Calculated properties

| Crystal | Symmetry | Case | Functional | Result |
|---|---|---|---|---|
| Mg2PN3 | Cmc21, no. 36 | - | r2SCAN+rVV10 | rigidity modulus 94 GPa; modulus of elasticity 237 GPa |
| BaBi2O6 | P-31m, no. 162 | (10-11) facet | r2SCAN+rVV10 | surface energy σ 0.8 J m-2 |
| CaAs2O6 | P-31m, no. 162 | - | G0W0@r2SCAN | lowest direct r2SCAN+G0W0 bandgap 6.98 eV; direct QP gap minus fundamental QP gap (G_0W_0 from r2SCAN) 0.32 eV |
| Li2MnH4 | Cmmm, no. 65 | - | r2SCANh | atomic volume 10 Å³/atom |
| TiBe | Pm-3m, no. 221 | (211) facet | PBEsol | surface energy σ 2.8 J m-2 |
| AlVO3 | R-3, no. 148 | - | r2SCANh | Eg (r2SCANh) 2.11 eV; minimum direct gap minus fundamental gap from r2SCANh 0.07 eV |
| Mg2HgTe2Se | Cmc21, no. 36 | - | r2SCAN+rVV10 | net magnetization 0.0 Bohr magnetons per atom |
| TiMn6Al5 | Immm, no. 71 | - | r2SCAN | net magnetization 0.9 Bohr magnetons per atom |
| copper(II) hexafluoroantimonate (CuSb2F12) | P-1, no. 2 | - | HSE06 | theoretical Eg (direct) 4.55 eV; theoretical Eg (with SOC) 4.54 eV |
| Hf2(CN2)N2 | P-3m1, no. 164 | - | r2SCAN+rVV10 | net magnetization 0.0 Bohr magnetons per atom |
| Fe2TcGa | I4/mmm, no. 139 | (213) facet | r2SCAN | surface energy σ 1.9 J m-2 |
| LaNd3O6 | R-3, no. 148 | - | HSE06 | theoretical density 6.34 g/cm3; energy above the convex hull of competing phases 37 meV atom⁻¹ |